Calculated properties

HISS + one-dimensional multiphonon theory with HSE06 coupling run on InGaZnO4 (space group P2/m), Ga on Zn's site next to a vacancy of O, with its cations ordered, on the O site with 3 In + 1 Zn neighbours at a mean 2.12 Å, net spin 0 μB at charge +3 and 1 μB at charge +2 (remark: one charge is never the lowest (negative U); the pair isn't bound at some charges; from an extrapolated curve; near or past the s-wave limit, so it only shows fast capture; such values missed their lab check badly, and real capture can be far faster) finished: σn(T = 300 K) for direct multiphonon capture of an electron at a defect of charge +3 = 1.9e-11 cm²
scalar-relativistic ωB97M-V run on an isolated pair of neutral C and Ta atoms, lowest electronic state found, spin-unrestricted (remark: unlike r2SCAN's) finished: N↑ − N↓ at 1 Å separation = 1
LAK on r2SCAN geometries run on amorphous GaZnO_x (Ga/Zn = 2/1), Zn atom (bonded to 4 O; 3.98 Å from the defect) at an O vacancy holding one H (charge -1; as H on metal; the missing O was bonded to 2 Ga and 1 Zn; nearest metals Ga at 1.4 Å, Zn at 1.5 Å, Ga at 2.1 Å, Zn at 3.1 Å and Ga at 3.3 Å) (remark: such values missed their lab check; a learned potential made the glass; metals trap two of the electrons, and in HSE06 such forms are almost never as stable as charge +1) finished: electric quadrupole interaction constant C_Q(⁶⁷Zn) = -20.0 MHz
PBE0-D3(BJ)//ωB97X-D3(BJ) run on gas-phase electron-impact dissociative ionization MoHCl3 + e⁻ → Cl⁺ + MoHCl2 + 2e⁻ (remark: not checked against measurements) finished: thermochemical threshold Eth(0 K) = 16.85 eV
ωB97M-V//ωB97X-D3(BJ) run on the gas-phase dissociative ionization e⁻ + HCNH → NH + CH⁺ + 2 e⁻, parent molecule: iminomethyl radical (remark: not checked against measurements) finished: thermochemical threshold Eth(0 K) = 17.65 eV
PBEsol ΔSCF on r2SCAN+rVV10 geometries run on clean RuAl(110) slab, C atom (in C11H22HfN3; bonded to 3 H and N; one of 6 alike) of reacted HfCp(NMe2)3 (split into C11H22HfN3 (on Al and Ru) and H (on Ru)), adsorption density 1.00 nm⁻² (remark: not checked against measurements; other products may be lower) finished: chemical shift ΔEb of the C 1s core level, vacuum-referenced by adding the adsorbate-free surface's work function, relative to C bound to 3 H and N in an isolated HfCp(NMe2)3 molecule = -0.75 eV
LDA on PBEsol geometries run on Al3Sc (space group Pm-3m, #221), antisite mixing between the sublattices, long-range order parameter S = 0.74, with 1 fully ordered and 0 fully disordered finished: N(EF) = 0.48 states/(eV atom), E − E_perfect per atom = 0.140 eV atom⁻¹
ωB97M(2)//PBE0-D3(BJ) run on gas-phase reaction Si(NMe2)3(OiPr) → Si(NMe2)3(OH) + propene (remark: not checked against measurements) finished: one-step activation enthalpy at 298 K = 260.4 kJ/mol
r2SCAN with HSE06 band edges run on ScAl7N8 (space group Cm, #8), Si_i center, atomically ordered alloy (remark: a lower state may be missing; not converged with the cell's size; the host's gap may be too narrow) finished: double acceptor level (−1/−2) above Ev = 4.29 eV, double acceptor level (−1/−2) below Ec = 1.06 eV
rev-vdW-DF2 run on adlayer of dmbd on Ru(0001), 1.02 nm² cell, dmbd: 2,3-dimethylbutadiene (remark: not checked against measurements) finished: E_ads per adsorbate at 1.0 nm⁻² (average, negative = bound) = -2.54 eV, E_ads per adsorbate at 2.0 nm⁻² (average, negative = bound) = -2.29 eV, E_ads per adsorbate at 2.9 nm⁻² (average, negative = bound) = -1.94 eV
HSE06 run on CuAu-ordered GaAlAs2 (space group P-4m2), interstitial Ru, an ordered alloy (remark: a lower state may be missing; less sure for a partly filled d or f shell; this method missed its lab check) finished: double donor level (+2/+1) above Ev = 0.37 eV, double donor level (+2/+1) below Ec = 1.48 eV, donor level (+1/0) above Ev = 0.77 eV, donor ionization energy (+1/0) = 1.07 eV
binary-encounter-Bethe (BEB) theory on Hartree-Fock orbitals with an ωB97M-V threshold run on gaseous TiH3, name: titanium trihydride (remark: not checked against measurements; Hartree-Fock's electronic state may differ from DFT's; may be too high, from the shift of the highest orbital) finished: peak value of the total electron ionisation cross-section Q_ion = 7.11 Å², E(σ_max) for electron-impact ionization = 53 eV
r2SCAN run on Ir substituting for Ru in amorphous Ru37Ta37N26, mean of the per-site values (remark: a learned potential made the glass) finished: Bader effective charge of Ir, positive for electron loss = -0.95 e, volume of the Bader basin of Ir = 18.5 Å3, on-site magnetic moment of Ir = 0.0 μB, distance from Ir to its nearest neighbor = 2.30 Å
harmonic transition-state theory on optB88-vdW//rev-vdW-DF2 run on reaction Ir(MeCp)(cod)* + O* → Ir(MeCp)* + cyclo[CH(O)CH2CH2CHCHCH2CH2CH]* on Ir(111), cod: 1,5-cyclooctadiene (remark: the same calculation in rev-vdW-DF2 missed its lab check on barriers; the path may rise further; only an estimate, as no saddle converged) finished: log10(kf/s⁻¹) at 200 °C, per site at unit coverages = -5.3, log10(kf/s⁻¹) at 300 °C, per site at unit coverages = -2.0, log10(kf/s⁻¹) at 400 °C, per site at unit coverages = 0.3, log10 of the reverse rate constant in s⁻¹ at 300 °C, per site at unit coverages = -17.2
scalar-relativistic LDA run on free pair of neutral nitrogen and technetium atoms, lowest electronic state found, relative to the separated-atom limit (remark: not checked against measurements) finished: V(r = 0.15 Å) = 9885.2 eV, V(r = 0.2 Å) = 5817.4 eV, V(r = 0.25 Å) = 3672.1 eV, V(r = 0.3 Å) = 2402.8 eV, V(r = 0.35 Å) = 1628.5 eV, V(r = 0.4 Å) = 1142.5 eV
scalar-relativistic Hartree-Fock run on free pair of neutral germanium and antimony atoms, lowest electronic state found, relative to the separated-atom limit (remark: not checked against measurements) finished: V(r = 0.7 Å) = 793.1 eV, V(r = 0.8 Å) = 486.9 eV, V(r = 0.9 Å) = 297.7 eV, V(r = 1 Å) = 183.8 eV, V(r = 1.1 Å) = 116.1 eV, V(r = 1.2 Å) = 75.07 eV
B2GP-PLYP-D3(BJ)//ωB97X-D3(BJ) run on gaseous SiH3(CF3), name: (trifluoromethyl)silane (remark: not checked against measurements; the ion is at best metastable) finished: IE_ad = 10.81 eV, vertical detachment energy of the anion = 1.32 eV
HSE06 run on SrCd2Ga2 (space group I4/mmm, #139), r²SCAN geometry finished: specific Sharvin conductance, (001) plane = 0.594 ×10¹⁵ S/m², specific Sharvin conductance, (100) plane = 0.453 ×10¹⁵ S/m², specific Sharvin conductance, (110) plane = 0.458 ×10¹⁵ S/m², specific Sharvin conductance, (101) plane = 0.484 ×10¹⁵ S/m², specific Sharvin conductance, (111) plane = 0.470 ×10¹⁵ S/m²
ωB97M-V//PBE0-D3(BJ) run on the gas-phase reaction Se(OiPr)2 + H2O → Se(OH)(OiPr) + iPrOH (remark: not checked against measurements) finished: ΔH_rxn at 298 K = 16.5 kJ/mol, ΔG_rxn at 298 K and 1 bar = 4 kJ/mol, ΔG_rxn at 500 K and 1 bar = -6 kJ/mol, ΔG_rxn at 700 K and 1 bar = -15 kJ/mol
r2SCAN run on bixbyite In2O3 (space group Ia-3), interstitial H next to interstitial O, charge -1, C3 symmetry, local vibrational mode: the highest of 5, mainly a stretch of O-H finished: Δω_harm (H→D at the defect) = -1006.7 cm^-1, harmonic H/D frequency ratio with the defect's H replaced by D = 1.375, harmonic ¹⁶O → ¹⁸O isotope shift for the defect O atom = -11.8 cm^-1
DD-PBE0 on HSE06 geometries run on quartz (SiO2) (space group P3221, #154), v_Si–v_O, charge +1, spin 1/2, about C1 symmetry, nucleus: O with 2 Si at 1.71 to 1.72 Å, part of the defect, 2.93 Å from the atom with the most spin (remark: this charge is never the stable one) finished: isotropic ¹⁷O hyperfine constant A_iso = -0.40 MHz, A_dip(¹⁷O) (A∥ = A_iso + 2A_dip) = -0.85 MHz, ¹⁷O quadrupole coupling constant = -8.09 MHz, Voronoi atomic spin population ρ = 0.003 electrons
PBEsol run on HfN (space group Fm-3m), randomly placed Al atoms on Hf sites, 12.0 per 100 lattice sites, or 24% of the Hf sites finished: typical nearest-neighbor distance d(Al–Al) = 3.01 Å, typical separation of Al from its nearest Hf neighbour = 3.08 Å, typical separation of Al from its nearest N neighbour = 2.05 Å, typical nearest-neighbor distance d(Hf–Hf) = 3.09 Å, typical separation of Hf from its nearest N neighbour = 2.20 Å, typical nearest-neighbor distance d(N–N) = 2.91 Å
r2SCAN+rVV10 run on hydroxylated monoclinic HfO2(-111), with 2.3 terminal OH, 2.3 bridging OH and 2.3 H2O per nm², reaction O-H* + SiMe3(NMe2) → O-SiMe3* + HNMe2 (first ligand exchange), 1.31 nm² surface cell finished: ZPE(TS) − ZPE(adsorbed reactants) = 0.02 eV, zero-point correction to ETS − E(separated reactants) = 0.02 eV, ZPE correction to the pre-reaction adsorption energy = 0.00 eV, ZPE contribution to ΔE_rxn (separated products relative to separated reactants) = 0.01 eV
ωB97M-V//ωB97X-D3(BJ) run on intermediate of the gas-phase reaction MoO2Br2 + SiH3OSiOSiH3 → MoO2(SiBr(OSiH3)2)Br, singlet, with both the old and the new bonds; second reactant: a molecular model of a twofold Si, which is a silylene; surface modeled: silica (remark: not checked against measurements) finished: enthalpy relative to the separated reactants at 298 K = -106.8 kJ/mol